Calculated properties

r2SCAN run on As₂Te₃, two-dimensional structure, +1.5% uniaxial strain along the shortest lattice vector finished: lowest optical phonon at the zone centre (negative if imaginary) = 31.45 cm⁻¹
MACE-MPA-0 (machine-learned potential) run on MoS₈Ti₂Zr [C2/m, #12] finished: lowest optical phonon at the zone centre (negative if imaginary) = -91.34 cm⁻¹
GFN1-xTB (tight binding) run on TiSe2, sheet, +3% biaxial strain in its plane finished: lowest optical phonon at the zone centre (negative if imaginary) = 139.5 cm⁻¹
PET-MAD-S 1.6 (machine-learned potential) run on Al2AsSb [P-4m2] finished: lowest optical phonon at the zone centre (negative if imaginary) = 83.69 cm⁻¹
SevenNet-l3i5 (machine-learned potential) run on MgZn13 [Fm-3c] finished: lowest optical phonon at the zone centre (negative if imaginary) = -81.31 cm⁻¹
PBE run on ordered InP₀.₅Sb₀.₅ [R3m, #160] finished: lowest optical phonon at the zone centre (negative if imaginary) = 44.07 cm⁻¹
PBEsol run on Cd₂MgS₄Zn [P3m1, #156] finished: lowest optical phonon at the zone centre (negative if imaginary) = 33.33 cm⁻¹, mean electronic relative permittivity = 5.596, long-wavelength refractive index (mean over directions) = 2.365
PBE+D3(BJ) run on ordered SnS₁.₅Se₀.₅ [P3m1, #156] finished: lowest optical phonon at the zone centre (negative if imaginary) = 29.76 cm⁻¹